DFT results

formula & symmetry & method & remark & mixing energy relative to GaAl$_3$B$_2$N$_6$ and GaSc$_3$B$_2$N$_6$ in the Cm structure [meV atom⁻¹] \\
\hline
GaScAl$_2$B$_2$N$_6$ & Cm, #8 & rSCAN & doubtful: it includes the strain energy of another functional's geometry & -30.25 \\